{"formula": "monoclinic ordered Si0.5Ge0.5", "sg": "C2/c, No. 15", "case": "(001) surface, hydrogen-terminated film, 13.9 Å thick", "xc": "r2SCAN", "remark": "doubtful: it includes the strain energy of another functional's geometry", "surface energy referenced to the bulk and molecular H2 [J m⁻²]": 0.577}
{"formula": "4H-Ge", "sg": "P63/mmc", "case": "(0001) surface, 19.7 Å film, hydrogen-capped", "xc": "MACE-MPA-0 (machine-learned potential)", "surface energy referenced to the bulk and molecular H2 [J m⁻²]": 0.295}